DFT results

## orthorhombic Li-Pt-Al compound Li<sub>2</sub>Pt<sub>5</sub>Al (space group Pbam)
DFT-r2SCAN results
mass density: 15.10 g cm⁻³
formation energy with respect to competing phases: 45 meV/atom
cohesive energy per atom: 5.09 eV/atom
density of states at the Fermi level: 0.36 per eV per atom

## monoclinic palladium gallium selenide (PdGa<sub>2</sub>Se<sub>4</sub>) (space group C2/m)
r2SCAN+rVV10 results
E<sub>form</sub>: -0.5 eV/atom